First-principles data

With GGA-PBEsol, we obtain for a (100)-cut slab of SrPt2ZnGe (thickness: approx. 9 Å, indexing: ordered cell, substitution: Pd for outermost Pt) (remark: doubtful) an electronic density of states near the Fermi level (within about 0.2 eV) of 0.465 states/eV per atom.